First-principles data

MgCuAs (P4/nmm) by DFT (r2SCAN) -> relative energy of the half-Heusler form 29 meV per atom
(121) tetragonal Fe4Pt surface (#87) by DFT (r2SCAN) -> work function 4.79 eV